We ran DFT (r2SCAN) on the NaCl-type neptunium monotelluride (110) surface (4.3 Å film) and found that its magnetic moment is 2.5 μB per atom.
We ran DFT (PBEsol) on Ti2CoCu (space group P4mm, no. 99) and found that its magnetic moment is 0.2 μB per atom.
When the Fe3Co2Ni (110) surface (space group P4mm, no. 99) (3.5 Å film) is calculated with hybrid DFT (HSE06), the magnetic moment is 2.4 μB per atom.
We ran DFT (PBEsol) on the (110) surface of V2Cr2GaSe8 (space group Imm2) (10.1 Å film) and found that its magnetic moment is 0.4 μB per atom.